First-principles data

Within r²SCAN+rVV10, Mo single adatom on graphene, 3% biaxial stretch (remark: functionals disagree on its spin) is found to have a minimum adatom–C distance in the ground-state adsorption geometry of 2.44 Å, an adsorption height at the most stable site, measured from the clean surface's topmost atom of 2.37 Å, a Bader charge at the most stable site of 0.42 e and an adatom local spin magnetic moment, magnitude, by Hirshfeld analysis at the energetically most favourable site of 5.06 Bohr magnetons.